DFT results

vapor-phase conversion of RuH$_{2}$(PF$_{3}$)$_{4}$ and OH into RuH(PF$_{3}$)$_{4}$ and H$_{2}$O by an abstraction mechanism; ωB97X-D3(BJ); Hirshfeld partial charge on the Ru atom of the first product -0.03 e; d(O–H) of the new bond in the second product 0.96 Å; Mayer bond order of the new O-H bond in the second product 1.00; Hirshfeld atomic charge of O in the second reaction product -0.33 e